## CaSr2P4 [Fdd2, #43]
DFT (PBEsol) results
heat of formation: -0.99 eV/atom

## RhTa [P4/mmm, #123]
DFT (PBEsol) results
heat of formation: -0.48 eV/atom

## Zn2CdMgTe4 [R3m, #160]
DFT-LDA results
remark: doubtful: it includes the strain energy of another functional's geometry
heat of formation: -0.37 eV/atom

## Ta7ZrC4 [P3m1, #156]
r²SCAN+SOC results
remark: doubtful: it includes the strain energy of another functional's geometry
heat of formation: -0.73 eV/atom

## Mg4Ba4AsP3O2 [Amm2, #38]
DFT-LDA results
remark: doubtful: it includes the strain energy of another functional's geometry
heat of formation: -1.65 eV/atom

## Ni5GeS2 [I4/mmm, #139], atomically thin sheet, 1 layer
r2SCAN meta-GGA results
remark: doubtful: it includes the strain energy of another functional's geometry
heat of formation: -0.37 eV/atom

## ZnAgY4 [P4/mmm, #123]
DFT (PBEsol) results
heat of formation: -0.20 eV/atom

## Ga3Ir3Ti2HfCa3 [Imm2, #44]
PET-OMat-S+D3(BJ) (machine-learned potential) results
heat of formation: -0.47 eV/atom

## Al3RhSc3Si2 [P-62m, #189]
HSE06 hybrid DFT results
remark: doubtful: it includes the strain energy of another functional's geometry
heat of formation: -0.98 eV/atom

## Li2TeF6 [P312, #149]
WC results
heat of formation: -2.45 eV/atom

## ZrHfS2Te2 [P2/m, #10]
optB88-vdW results
remark: doubtful: it includes the strain energy of another functional's geometry
heat of formation: -1.37 eV/atom

## Laves phase Cu3Mg2Si
HSE06 hybrid DFT results
remark: doubtful: it includes the strain energy of another functional's geometry
heat of formation: -0.24 eV/atom

## NbTaC [P3m1, #156]
r²SCAN+SOC results
heat of formation: -0.68 eV/atom

## Hf5YN6 [C2/m, #12]
vdW-DF-cx results
remark: doubtful: it includes the strain energy of another functional's geometry
heat of formation: -2.16 eV/atom

## Ru2LaGeSi [I4mm, #107]
r²SCAN+SOC results
remark: doubtful: it includes the strain energy of another functional's geometry
heat of formation: -0.85 eV/atom

## BaIrNiCu [R3m]
DFT (PBEsol) results
heat of formation: -0.06 eV/atom

## ZrHf5Pb2O14 [Pm, #6]
r2SCAN meta-GGA results
heat of formation: -3.39 eV/atom

## Fe4ScLuC4 [F222, #22]
HSE06 hybrid DFT results
heat of formation: 0.26 eV/atom

## VCs3O2S2 [Imm2, #44]
HSE06 hybrid DFT results
remark: doubtful: it includes the strain energy of another functional's geometry
heat of formation: -1.75 eV/atom

## ZnPS3 [R-3, #148], atomically thin sheet, 1 layer
rev-vdW-DF2 results
remark: doubtful: it includes the strain energy of another functional's geometry
heat of formation: -0.46 eV/atom

## CdZnPdK2Cl8 [Cm, #8]
rev-vdW-DF2 results
remark: doubtful: it includes the strain energy of another functional's geometry
heat of formation: -1.38 eV/atom

## Rh8Ti [I4/mmm, #139]
r²SCAN+SOC results
remark: doubtful: it includes the strain energy of another functional's geometry
heat of formation: -0.28 eV/atom

## Al2GaLa2Ge [P-6m2, #187]
PET-OMAD-S (machine-learned potential) results
heat of formation: -0.60 eV/atom

## SnIn3Au2Pd [P-1, #2]
DFT (PBEsol) results
heat of formation: -0.27 eV/atom

## W5Ir4Ni [P4/mmm]
DFT-LDA results
remark: doubtful: it includes the strain energy of another functional's geometry
heat of formation: -0.22 eV/atom

## K2TeBr4I2 [C2/m, #12]
r2SCAN meta-GGA results
heat of formation: -1.19 eV/atom

## W2HfTiSi2Ge6 [C2]
PET-OMat-S (machine-learned potential) results
heat of formation: -0.20 eV/atom

## CuNbSe2 [P63mc, #186]
BEEF-vdW results
remark: doubtful: it includes the strain energy of another functional's geometry
heat of formation: -0.54 eV/atom

## CsCNSe [Pnma, #62]
WC results
remark: doubtful: it includes the strain energy of another functional's geometry
heat of formation: -0.38 eV/atom

## MoWTa2 [P4mm, #99]
DFT-LDA results
remark: doubtful: it includes the strain energy of another functional's geometry
heat of formation: -0.09 eV/atom

## SnLiRbCl6 [P312, #149]
r²SCAN+D3(BJ) results
heat of formation: -1.70 eV/atom

## Ti2Hf2CdMgO10 [Cm, #8]
WC results
remark: doubtful: it includes the strain energy of another functional's geometry
heat of formation: -3.06 eV/atom